Simulation summary

We ran r2SCAN+U on CF$_5$FeO$_3$Sr$_2$ (P2$_1$/c, No. 14) and found that its G is 25.0 GPa, its modulus of elasticity is 65.8 GPa, its Poisson ratio is 0.32, its density is 3.98 g/cm3, its K is 58.1 GPa and its universal anisotropy is 1.2.
When O$_6$RhSr$_3$ (C2/m, No. 12) is calculated with r²SCAN, the E_above_hull is 36 meV/atom, the cohesive energy per atom is 4.93 eV/atom and the density is 5.23 g/cm3.
When AlMg$_3$Pt$_2$Y$_3$ (P$\bar{6}$2m, No. 189) is calculated with r²SCAN, the width of the energy range where the principal components of Re ε differ in sign is 0.00 eV and the ⟨ε$_2$^inter⟩ (800–2500 nm) is 37.
We ran r2SCAN+rVV10 shifted to the HSE06 gap on MgNa$_2$Se$_6$Sn$_2$ (C2/m, No. 12) and found that its long-wavelength limit of the optical refractive index n$_∞$ is 2.61, its electronic contribution to the dielectric constant is 6.79, its real refractive index (589 nm) is 3.03, its birefringence Δn at long wavelengths is 0.221, its birefringence Δn at 589 nm is 0.499 and its E$_{onset}$ (direct absorption, α = 1/μm) is 2.05 eV.